HCOOH(ads) → HCOO(ads) + H(ads) on acetylacetonate-covered Mo(110) (2.3 ligands/nm²), 1.75 nm² cell, acac: acetylacetonate; r2SCAN+rVV10//rev-vdW-DF2 (remark: the same calculation in rev-vdW-DF2 missed its lab check on clean surfaces' barriers; the layer has a lower arrangement that the search missed; any barrier to entering the layer is left out); energy of the transition state relative to the gas-phase reactant: -1.26 eV
amorphous In-Ga oxide (In:Ga = 3:1), Ga atom (bonded to 4 O; 3.73 Å from the defect) at interstitial H (charge -1; as a hydroxyl; nearest metals In at 2.5 Å, Ga at 2.7 Å, In at 2.8 Å, In at 2.8 Å and In at 3.1 Å); r²SCAN (remark: not checked against measurements; a learned potential made the glass; metals trap two of the electrons, and in HSE06 such forms are almost never as stable as charge +1; without the cell's charged background, about 0.2 eV higher per unit of positive charge; with the core hole its sign may differ); initial-state Ga 1s binding-energy shift (relative to its element's mean in the defect-free film): -0.36 eV; initial-state Ga 1s binding-energy shift (relative to the same atom without the defect): -0.06 eV
bare (-111) surface of monoclinic HfO2, C atom (in C2H5; bonded to 2 H and C, and to Hf of the surface) of the adsorbed product of the step GaEt3 → GaEt2* + Et*, coverage = 0.76/nm2; HSE06 ΔSCF on r2SCAN+rVV10 geometries (remark: not checked against measurements; the product may have lower forms); core-level C 1s binding-energy shift (relative to C bonded to 3 H and C in gaseous GaEt3): -2.79 eV
MgF2 (110) surface, reaction Mg(OH)* + F* → Mg vacancy + MgF(OH)(g) at a top Mg atom (originally bonded to 5 F), simulation cell with a 1.58 nm² cross-section parallel to the surface; RPBE//r2SCAN+rVV10 (remark: not checked against measurements); desorption energy of the etch product: 4.42 eV
Ru2Al3 in I4/mmm, rhenium diffusion via vacancies, replacing aluminum, with an aluminum-site vacancy as its partner; r²SCAN; Bader charge of Re (in the lowest state): 0.21 e; magnetic moment of Re (in the lowest state): 0 μB; relaxation volume (in the lowest state): -4.7 Å³; shortest Re-Ru distance (in the lowest state): 2.54 Å; shortest Re-Al distance (in the lowest state): 2.92 Å
Os/Al(111) (single adatom); r2SCAN+rVV10; distance to the nearest Al atom (at the easiest hop's saddle): 2.28 Å; height above the clean surface's outermost atom (at the easiest hop's saddle): 1.38 Å; magnitude of its Hirshfeld spin moment (at the easiest hop's saddle): 0.00 μB
pristine monoclinic WO3(001), recoil ejection of O from the surface, outward normal impulse on an outermost oxygen atom bound to 1 surface tungsten atom, 1.08 nm² simulation cell at 0 K; r2SCAN molecular dynamics (remark: not checked against measurements); threshold recoil energy: 8.08 eV; ratio of the threshold recoil energy to the frozen-atom removal energy: 1.03
a-InGaZnO4 at a low density of 4.75 g/cm³, O atom (bonded to 1 In and 2 Ga; 2.80 Å from the defect) at two interstitial H from a split H2 (charge 0; as one H on metal and a hydroxyl; the metals nearest to either H are Zn at 1.9 Å, In at 1.9 Å, Ga at 2.4 Å, In at 2.5 Å and Zn at 3.2 Å); r²SCAN (remark: such values missed their lab check; a learned potential made the glass); quadrupole coupling C_Q of ¹⁷O: 4.94 MHz; field-gradient asymmetry η: 0.67
AlN, silicon replacing aluminum paired with scandium replacing aluminum, q = +1, point group C1; RPBE at r2SCAN's lattice; mean distance from Si to 4 N neighbours (for the defect's Si): 1.774 Å
amorphous Ga-Zn-O with Ga:Zn = 1:1, O atom (bonded to 3 Ga; 2.66 Å from the defect) at an O vacancy (charge 0; the missing O was bonded to 2 Ga and 1 Zn; nearest metals Ga at 1.7 Å, Zn at 1.9 Å, Ga at 2.9 Å, Ga at 3.0 Å and Ga at 3.6 Å); r²SCAN (remark: not checked against measurements; a learned potential made the glass; includes a lasting rearrangement of the glass; with the core hole its sign may differ); initial-state O 1s binding-energy shift (relative to its element's mean in the defect-free film): 0.78 eV; initial-state O 1s binding-energy shift (relative to the same atom without the defect): 0.03 eV
NbN in P-6m2, fluorine diffusing interstitially, highest saddle point on the [001] migration path, F adjacent to 3 N and 6 Nb; r²SCAN; vibrational energy ħω of F in the fixed host (lower of two modes across the path): 77 meV; vibrational energy ħω of F in the fixed host (higher of two modes across the path): 77 meV
lutetium-doped ZrO2 in the polar Pca2_1 phase, Lu on 6.25% of cation sites with compensating V_O on 1.56% of O sites, uniform switching with polar-spacer interchange, (111) film, ε_biax = +2%, one quasirandom Zr30Lu2O63 cell; r²SCAN (remark: the same calculation in r2SCAN+rVV10 missed its lab check; real films switch at far lower fields); intrinsic coercive field from the path's steepest slope (forward): 4.5 MV/cm; intrinsic coercive field from the path's steepest slope (backward): 3.8 MV/cm
C vacancy near the interface of a SiO2 layer on 4H-SiC(11-20), at a depth of 5.3 Å in the 4H-SiC from interface 1, site bound to 4 Si; TASK (remark: one site in one model; shallow levels aren't counted); stable charge with the Fermi level at the VBM of 4H-SiC: 2 e; stable charge with the Fermi level at the CBM of 4H-SiC: -2 e
GeS2 in non-crystalline form, one CH4 molecule, deepest energy well in a single cell, centered 2.98 Å from the closest atom of the undisturbed matrix, with a closest contact of 2.77 Å between H and S; r2SCAN on r2SCAN+rVV10 geometries (remark: not checked against measurements; a learned potential made the glass); solution energy (from the free gas, negative if bound): 0.13 eV
Si2N2O in Cmc2_1, cobalt replacing silicon, charge +1, spin 3, about C1 symmetry, nucleus: N with 2 Si at 1.75 to 1.76 Å and 1 Co at 1.90 Å, 1.9 Å from the atom with the most spin; HSE06; isotropic ¹⁴N hyperfine coupling a: 9.83 MHz; axial ¹⁴N hyperfine coupling b (A∥ = a + 2b): 4.78 MHz; quadrupole coupling eQVzz/h of ¹⁴N: 3.44 MHz; field-gradient asymmetry η: 0.23; net spin on the atom (in its Voronoi cell): 0.800 electrons; net s spin on the atom (in its PAW sphere): 0.029 electrons
metal-insulator-metal stack (monoclinic HfO2(001), Ti3AlC(001) electrodes), C atom (bonded to 6 Ti at 2.02 to 2.15 Å; 3.0 Å from the defect's centre; 2.1 Å into the electrode from the electrode's other outer plane) at interstitial F (4.1 Å into the electrode from the electrode's outer plane) in a stack; LAK ΔSCF on r2SCAN geometries (remark: atoms' shifts narrowly missed their lab check; one small model of the interface; the stack's own moments are left out); core-level C 1s binding energy (from the Fermi level, calibrated to one measured line): 282.06 eV; core-level C 1s binding-energy shift (relative to the mean line inside the electrode without the defect): 0.06 eV
Ge(111), with one H on each top Ge atom, etch step (*Ge)2GeF2 + HF(g) + HF(g) → (*Ge)GeF3 + *GeH + HF(g) (HF breaking the Ge-Ge back bond, with a second HF as the proton's relay; once the site has reacted with 1 HF), 1.25 nm² cell; r2SCAN+rVV10; zero-point correction to the activation barrier (from the adsorbed state): -0.17 eV; zero-point correction to the transition-state energy (relative to the separated reactants): -0.01 eV; zero-point correction to the co-adsorption energy of both molecules before reaction: 0.16 eV; zero-point correction to the reaction energy (from the separated reactants to the separated products): 0.01 eV
short-circuited TiN(111)/Pca2_1-Hf0.5Zr0.5O2(001)/TiN(111) heterostructure with each electrode terminated by its N plane, 8 cation planes thick, ordered alloy, rock-salt TiN strained to fit the film, abrupt single-domain model, polarization counted from cubic fluorite, with 1/2 O added and 1/2 H added for each outermost cation at its top interface, polarized away from the top interface; r2SCAN+rVV10 (remark: not checked against measurements; an electrode reconstructed); out-of-plane electric field in the film (negative if it opposes the polarization): 6.2 MV/cm
cleavage of adsorbed AlCl3 to adsorbed AlCl2 plus adsorbed Cl on Al/Ni-terminated NiAl(110) precovered to 2.4 dmap per nm², 1.64 nm² cell, dmap: 1-dimethylamino-2-propoxide; r2SCAN+rVV10//rev-vdW-DF2 (remark: the same calculation in rev-vdW-DF2 missed its lab check on clean surfaces' barriers; the layer has a lower arrangement that the search missed; the saddle has no imaginary mode on a rigid slab; the layer rearranges into a higher form than its reference, and a lower one may exist; the clean surface's cell may differ in width); energy of the transition state less that on the clean surface, both relative to the gas: -0.62 eV
gas-phase product complex Zr(N(CH3)2)3(NH2NH)·HN(CH3)2 from the protonolysis Zr(N(CH3)2)4 + N2H4, total electron spin 0; ωB97X-D3(BJ); entropy at 298 K and 1 bar relative to the separated reactants: -189.1 J/(mol K); total Hirshfeld charge on the first reactant's atoms: 0.00 e
GaN, fluorine at an interstitial site paired with iron replacing gallium, M_tot = 4 μ_B at q = 0, M_tot = 5 μ_B at q = -1; r²SCAN (remark: the same atoms are lower as another defect; such values missed their lab check); emission width at 0 K (electron capture at charge 0): 0.48 eV
diamond cubic Si in Fd-3m, S on Si's site next to Se on Si's site, charge +1, spin 1/2, about C3v symmetry, nucleus: Si with 3 Si at 2.33 to 2.35 Å and 1 Se at 2.41 Å, 4.77 Å from the atom with the most spin, mean of 3 alike; DD-PBE0 on HSE06 geometries (remark: probably depends on the cell's size; sensitive to the k-mesh); net spin on the atom (in its Voronoi cell): 0.045 electrons
anti-aligned CdCl2-on-ZrSe2 bilayer in the AbC BaC registry, anion positions in capital letters, lowest plane first, strained to remove the lattice mismatch; optB86b-vdW (remark: not checked against measurements; sensitive to the choice of valence shells); energy relative to AbC AcB stacking: 9.27 meV per unit cell; interlayer spacing between the facing atomic planes: 3.096 Å
TaN in P-6m2, V_Ta–I complex, I coordination: 6 N + 8 Ta; r²SCAN (remark: rough, from a coarse k-mesh); relaxation volume: 7.6 Å³
α-cristobalite SiO2(101) with 4.9 single silanols per nm², band of the bend of OH bonded to Si (mixed with the bend of CH bonded to two C and Ru; the 2nd highest in wavenumber of 3 such; one mode per cell) at the reacting site before the step O-Ru(C5H5)(CO)2* + H2O → O-Ru(OH)(CO)2* + CpH (earlier: RuCpEt(CO)2 binds at O-H and loses Et as C2H6), 1.6 nm² cell; rev-vdW-DF2 (remark: not checked against measurements); infrared intensity (per cell, field normal to the surface): 7.6 km/mol
ordered Hf0.5Zr0.5O2 in Pc, nitrogen at an interstitial site, total spin moment of 0 μB in the +3 charge state and 1 μB in the +2 charge state, with a metastable structure in the +3 charge state; HSE06 (remark: the host also self-traps holes; such energies were too low in their lab check); vertical photoionization energy (hole release from charge +3): 2.56 eV
clean (110)-oriented GaAs surface, surface Ga atom (bonded to 3 As, and to C of the adsorbate; 0.3 Å below the adsorbate-free surface's top heavy atom) beside intact adsorbed AlMe3, coverage = 0.74/nm2; PBEsol ΔSCF on r2SCAN+rVV10 geometries (remark: its lab check passed, but had no case like this); core-level Ga 2p3/2 binding-energy shift (relative to the substrate's own line): -0.33 eV
rock-salt MgO with 2 Nb for Mg and 6 Li for Mg in 16 formula units, lowest arrangement found, stress-free, space group Fmmm, pseudocubic axes a ≤ b ≤ c; r2SCAN+rVV10 (remark: not checked against measurements); lattice constant a: 4.128 Å; lattice constant b: 4.228 Å; lattice constant c: 4.228 Å; volume per formula unit: 18.45 Å³; largest deviation of a cell angle from 90°: 0.3 degrees
TaSi2 in P6_222, hafnium diffusion via vacancies, replacing tantalum, with a tantalum-site vacancy as its partner; r²SCAN; Bader charge of Hf (in the lowest state): 1.38 e; magnetic moment of Hf (in the lowest state): 0 μB; relaxation volume (in the lowest state): -0.3 Å³; shortest Hf-Si distance (in the lowest state): 2.63 Å; shortest Hf-Ta distance (in the lowest state): 3.21 Å
a single Fe adatom on Re(0001); transition-state theory on RPBE with r2SCAN+rVV10's prefactor (remark: the same calculation in r2SCAN+rVV10 missed its lab check on barriers); rate per path of hopping in the easiest direction (25 °C): 5.9e+08 s⁻¹; rate per path of hopping in the easiest direction (100 °C): 3.2e+09 s⁻¹; rate per path of hopping in the easiest direction (250 °C): 2.2e+10 s⁻¹; rate per path of hopping in the easiest direction (400 °C): 6.4e+10 s⁻¹
amorphous In-Ga-O with In:Ga = 1:5, Ga atom (neighbours O at 1.86, 1.91, 1.93 and 1.98 Å; H at 1.80 Å; nearest metal Ga at 2.74 Å; 1.8 Å from the defect) at an O vacancy holding two H (charge +2; as one H on metal and a hydroxyl; the missing O was bonded to 1 In and 2 Ga; nearest metals Ga at 1.8 Å, Ga at 1.9 Å, In at 2.3 Å, Ga at 3.1 Å and Ga at 3.3 Å); LAK on r2SCAN geometries (remark: such values missed their lab check; a learned potential made the glass); quadrupole coupling C_Q of ⁷¹Ga: 21.6 MHz; field-gradient asymmetry η: 0.15
C-type Y2O3, hydrogen at an interstitial site paired with hafnium replacing yttrium, charge -1, spin 1/2, on the Y site with 6 O at a mean 2.28 Å, about C1 symmetry, nucleus: Y with 6 O at 2.24 to 2.39 Å, 3.81 Å from the atom with the most spin; DD-PBE0 on HSE06 geometries (remark: hardly checked against measurements for such a metal; the orbital term is left out, and may be large; the isotropic part lacks core polarization); isotropic ⁸⁹Y hyperfine coupling a: -22.2 MHz; axial ⁸⁹Y hyperfine coupling b (A∥ = a + 2b): -2.73 MHz